Calculated properties

Crystal, Space group, System, Theory, Remark, Effective mass of electrons [m0]
C4H2N10O7, No. 7, pressurized to 3 GPa, HSE06+D3(BJ), doubtful: the cell isn't fully relaxed, 5.08
C4H11NO2S, No. 31, "+2.25% shear, axes [100] and [001]", rVV10, -, 0.98
C16H11ISe, No. 1, -, rVV10, doubtful, 2.12
RuO4, C2/c, -1% biaxial strain in the (001) plane, LDA, -, 2.88
InYSr2Te4, No. 10, -, mBEEF, -, 0.47
Ga3AlSe2S2, P3m1, "+2.4% uniaxial strain along [1-100], other dimensions held", HSE06+D3, -, 0.50
ordered LiLuPdSn0.5Si0.5, No. 160, in the unit cell of Li2Lu2Pd2SiGe, HSE06, -, 0.38
SrPbO3, R-3c, -, LDA+U+SOC, -, 0.50
MgNaAsO4, No. 82, -, WC, -, 0.49
CdLiPS4, No. 82, -, HSE06, -, 1.69
PdPt5S12, No. 12, "+1.6% strain along [100], no Poisson relaxation", rev-vdW-DF2, -, 0.30
Ba2ZnO3, Immm, -1% uniaxial strain along [100], HSE06, -, 0.61
GaAuSTe, No. 9, -, HSE06, -, 0.34
AlFeLa2O6, No. 12, -, PBEsol, doubtful, 1.97
ordered Sc0.125In0.75Ga0.125N, No. 156, -, mBEEF, -, 0.10
Rb2Na3Br5, C2/m, "+1% uniaxial strain along [001], other dimensions held", PBEsol, -, 0.34